Calculated properties

Crystal	Space group	Method	Bulk modulus [GPa]	measured
Ca2CuO4	I4/mmm	DFT-PBEsol	133	-
tetragonal K2SCl4	I4/mmm, #139	PBE0	12	-
CuPtAg4	C2/m	EAM (force field)	138	-
tetragonal Ta3NbW2Zn2	I4mm, #107	DFT-PBEsol	208	-
trigonal Fe3Al2Ge	P-3m1, #164	DFT-PBEsol	205	-
In5P4Sb	Cm	MACE-MPA-0 (machine-learned potential)	60	-
tetragonal Hf2Rh2AsP	P-4m2, #115	SevenNet-0 (machine-learned potential)	155	-
cubic RhCoP	F-43m, #216	DFT-PBEsol	248	-
monoclinic BaSrPb4Te6	C2/m, #12	DFT-PBEsol	40	-
trigonal Cd3HgZn2Te6	P3m1, #156	HISS+SOC	45	-
monoclinic Sr2ThCu2S5	C2/m, #12	DFT-PBEsol	54	-
tetragonal Rb2PoI6	I4/m, #87	SG4	8	-
tetragonal palladium oxide	-	DFT-PBEsol	183	-
tetragonal In3Ir2Ag	P4/mmm, #123	DFT-PBEsol	137	-
rhombohedral BaCaBiBr	R-3m, #166	rev-vdW-DF2	27	-
cubic potassium tantalate	-	DFT-PBEsol	205	bulk modulus 235 GPa (cubic perovskite, adiabatic)